| Crystal | Case | Theory | Change in the slab's outward dipole per simulation cell on going from the unreacted surface to the saddle point [e Å] | Hirshfeld (stockholder) charge of the reacting silicon atom in the activated complex [e] | Hirshfeld (stockholder) charge of the reacting germanium atom in the activated complex [e] | Hirshfeld (stockholder) charge of the reacting fluorine atom in the activated complex [e] | Hirshfeld (stockholder) charge of the reacting hydrogen atom in the activated complex [e] | Change in supercell dipole along the outward surface normal, from the pre-reaction surface to the post-reaction surface free of gaseous products [e Å] |
|---|---|---|---|---|---|---|---|---|
| (111)-oriented silicon in which every top surface atom carries one H atom | etch step (*Si)GeHF2 + HF(g) → *SiH + GeHF3(g) (HF breaking the last Ge-Si back bond), 1.15 nm² supercell | r2SCAN+rVV10 | 0.04 | 0.03 | 0.51 | -0.21 | 0.02 | 0.28 |